DFT results

| Crystal | System | Functional | Remark | Segregation energy from its most stable site in bulk Ru (negative if bound) (mean per solute atom) [eV] |
|---|---|---|---|---|
| O at the 86° (8 -9 1 5)/(4 -3 -1 -15) asymmetric GB in hcp Ru | most stable arrangement found, 7.72 solute atoms per nm² | r2SCAN | not checked against measurements; the solute changed the boundary's structure; a lower structure may exist | -2.72 |